Calculated properties

crystal & case & functional & remark & ground-state partial charge on Hf from Bader analysis [e] & net Bader charge of the core-ionized hafnium atom, core-hole charge included [e] \\
\hline
hydroxyl-covered monoclinic HfO2(001) with a bridging OH density of 7.6 × 10¹⁴ cm⁻² & surface Hf atom (bonded to 6 O, and to Cl of the adsorbate; 1.1 Å below the adsorbate-free surface's top heavy atom) beside the adsorbed product of the step O-H* + HfCl4 → O-HfCl3* + HCl, 0.95 nm⁻² coverage & r2SCAN on r2SCAN+rVV10 geometries & the product may have lower forms & 2.62 & 2.76 \\